Simulation summary

Calculations on Ca2Bi3 [Immm, No. 71] with PET-OMat-S (machine-learned potential) yield a volume of 33.1 Å^3/atom.

Calculations on BeHg2Cd2S5 [Imm2, No. 44] with DFT-PBEsol (remark: without LO-TO splitting) yield an ω_max(Γ) of 493 cm⁻¹.

Calculations on Al7N2P4As [R3m, No. 160] with PET-OMat-S (machine-learned potential) yield a ΔH_f of -0.56 eV atom⁻¹.

With DFT-HSE06, we obtain for full-Heusler NbFe2Al [Fm-3m] (+1% biaxial strain in the (110) plane) a volume of 12.7 Å^3/atom.

Calculations on Fr2Au6Se3S [Cm, No. 8] with DFT-PBEsol yield a bulk elastic modulus of 12 GPa.

With DFT (LDA), we obtain for Ag3Al2GaSe6 [C2, No. 5] a volume of 23.5 Å^3/atom.

Calculations on GaAl3Sb4 [Amm2, No. 38] with r²SCAN0 yield a calculated bandgap of 1.96 eV.

Calculations on TaTiMo4 [P-3m1, No. 164] with GAM yield a volume of 16.1 Å^3/atom.